Calculated properties

Within DFT (r2SCAN), Mn_i in 2H-aluminum nitride is found to have a distance from the Mn atom to its nearest neighbour, N (charge +4) of 1.85 Å, a distance from the Mn atom to its nearest neighbour, N (charge +3) of 1.97 Å, a distance from the Mn atom to its nearest neighbour, N (charge +1) of 2.12 Å and a distance from the Mn atom to its nearest neighbour, N (charge -1) of 2.05 Å. Mn_B in h-boron nitride [#194] was studied in r2SCAN+rVV10, where its distance from the Mn atom to its nearest neighbour, N (charge +1) equals 1.77 Å, its displacement of the Mn atom from the lattice site (charge +1) equals 0.99 Å, its distance from the Mn atom to its nearest neighbour, N (charge 0) equals 1.81 Å, its displacement of the Mn atom from the lattice site (charge 0) equals 1.10 Å, its distance from the Mn atom to its nearest neighbour, N (charge -1) equals 1.92 Å and its displacement of the Mn atom from the lattice site (charge -1) equals 1.20 Å.